First-principles data

We ran PBE+D3 on In2Ga3AlAs3P3 (space group P1) (remark: doubtful: it includes the strain energy of another functional's geometry) and found that its energy relative to the composition-weighted average of In<sub>2</sub>Ga<sub>3</sub>AlAs<sub>6</sub> and In<sub>2</sub>Ga<sub>3</sub>AlP<sub>6</sub> in their C2 forms is 3.838 meV per atom.